Formula & System & Method & Remark & Result \\
\hline
Er-substituted Pbca ZrO$_2$ (antipolar orthorhombic), Er/(all cations) = 6.25%, compensating O vacancy site fraction = 1.56% & in-plane cell vectors of the polar phase's (111) plane scaled by 0% biaxial strain, own orientation of lowest energy, one special quasi-random Zr$_{30}$Er$_2$O$_{63}$ cell & r²SCAN+rVV10 & not checked against measurements; 4f levels left out & calculated band gap (counting any defect levels) 3.83 eV \\
polar orthorhombic (Pca21) Hf0.75Zr0.25O2 with Ti on 3.12% of the cation sites & stress-free, one quasi-random Hf23Zr8TiO64 cell & LDA & not checked against measurements & calculated band gap (counting any defect levels) 3.03 eV \\
Mg/La co-doped SrZrO$_3$ perovskite (1 Mg replacing Zr and 2 La replacing Sr per 8 f.u.) & most favorable arrangement found, P1 symmetry, no external stress & r²SCAN+rVV10 & not checked against measurements & calculated band gap 4.19 eV \\
MgBr$_2$ on SnSe$_2$ (antiparallel heterobilayer, AbC AcB stacking) & site letters run upward, cations lowercase and anions uppercase, layers constrained to equal in-plane lattice constants & optB86b-vdW & not checked against measurements & calculated band gap 0.73 eV \\
Al-Ta co-doped m-HfO$_2$ (P21/c), 6.25 cat% Al and 6.25 cat% Ta & in-plane cell vectors of the polar phase's (001) plane scaled by +2% biaxial strain, own orientation of lowest energy, one special quasi-random Hf$_{28}$Al$_2$Ta$_2$O$_{64}$ cell & HSE06 on r²SCAN+rVV10 geometries & not checked against measurements & calculated band gap (counting any defect levels) 5.26 eV \\
polar orthorhombic (Pca21) ZrO2 with Mg on 6.25% of the cation sites and Nb on 12.5% of the cation sites & stress-free, one quasi-random Zr26Nb4Mg2O64 cell, uniform polarization reversal through the tetragonal structure & HSE06 on r²SCAN+rVV10 geometries & - & calculated band gap (at the transition state) 4.62 eV \\
Ca-Ti co-doped h-BN-like GaN (16.7% Ca, 16.7% Ti of cation sites), constrained to be planar & in-plane cell vectors of the wurtzite phase's (0001) plane scaled by +2% biaxial strain, one special quasi-random Ga$_{32}$Ca$_8$Ti$_8$N$_{48}$ cell & LDA & the same calculation in HSE06 missed its lab check & calculated band gap (counting any defect levels) 0.94 eV \\
BaTiO$_3$/BaSnO$_3$ superlattice (perovskite structure, (111) orientation) & 1 and 1 cation planes in turn, stress-free, space group Fm-3m & HSE06 on r²SCAN+rVV10 geometries & not checked against measurements & calculated band gap 4.57 eV \\
TiO$_2$ (anatase, 12 f.u.) with Ti partially replaced by 4 Zn and 8 Sb & lowest-energy arrangement identified, zero stress, space group Cm (No. 8) & HSE06 on r²SCAN+rVV10 geometries & not checked against measurements & calculated band gap 2.36 eV \\
Pca2₁ HfO$_2$ with 12.5% Gd on cation sites and 6.25% F on anion sites & stress-free, one SQS (Hf$_{28}$Gd$_4$O$_{60}$F$_4$), homogeneous switching, polar layers become spacers and spacers become polar & HSE06 on r²SCAN+rVV10 geometries & another path to the same state is lower; 4f levels left out & calculated band gap (at the transition state) 6.46 eV \\
ZrSSe/PtSe$_2$ van der Waals bilayer in AbC BcA stacking, upper ZrSSe layer with S facing PtSe$_2$, Se facing vacuum and Zr in between & site letters run upward, cations lowercase and anions uppercase, layers constrained to equal in-plane lattice constants & HSE06 on r²SCAN+rVV10 geometries & not checked against measurements & calculated band gap 1.17 eV \\
Gd-doped polar orthorhombic HfO$_2$ (Pca2₁) with Gd on 6.25% of cation sites and charge-compensating vacancies on 1.56% of O sites & (001) film with ε$_{xx}$ = ε$_{yy}$ = +2% in the film plane, one Hf$_{30}$Gd$_2$O$_{63}$ SQS supercell, all polar units switched together via the tetragonal phase & HSE06 on r²SCAN+rVV10 geometries & the tetragonal structure is distorted; 4f levels left out & calculated band gap (at the transition state) 5.40 eV \\